DFT results

| formula | system | theory | remark | initial-state Zn 1s core-level shift (CLS) from the mean Zn binding energy in the defect-free film [eV] | Zn 1s binding energy shift in the initial-state approximation, relative to the same atom without the defect [eV] |
|---|---|---|---|---|---|
| amorphous InGaZnO4 (cooled at 3 K/ps) | Zn atom (neighbours O at 1.89, 1.93, 2.09 and 2.23 Å; nearest metal Zn at 2.91 Å; 2.14 Å from the defect) at an O vacancy (charge +2; the missing O was bonded to 1 In, 1 Ga and 2 Zn; nearest metals Zn at 2.1 Å, Zn at 2.2 Å, Ga at 2.2 Å, In at 2.3 Å and Ga at 2.9 Å) | r2SCAN | not checked against measurements; a learned potential made the glass; without the cell's charged background, about 0.2 eV higher per unit of positive charge; with the core hole its sign may differ | 0.51 | 0.51 |